Simulation summary

trigonal Sn6O [P-31m, #162]
functional: optB86b-vdW+U
calculated VBM–CBM gap: 0.0 eV

soda niter (NaNO3)
functional: r2SCAN
calculated VBM–CBM gap: 3.6 eV

monoclinic Zn4AsPN6 [Cm, #8], -1% biaxial strain in the (010) plane
functional: HSE03
calculated VBM–CBM gap: 3.4 eV

orthorhombic Sn3Fe6Ti2Hf [Immm, #71]
functional: HISS
calculated VBM–CBM gap: 2.2 eV

tetragonal RuLa2Ca2 [P4/mmm, #123]
functional: mBEEF
calculated VBM–CBM gap: 0.0 eV

tetragonal LaMg3 [I4/mmm, #139]
functional: r2SCAN+SOC
calculated VBM–CBM gap: 0.0 eV
measured: LaMg3 (Fm-3m): band gap = 0 eV (a metal, no gap)

Sc2RuIn [P4/mmm], at 3 GPa
functional: HSE06
calculated VBM–CBM gap: 0.0 eV

monoclinic V10ZrHf [C2/m, #12]
functional: PBEsol+DMFT
calculated VBM–CBM gap: 0.0 eV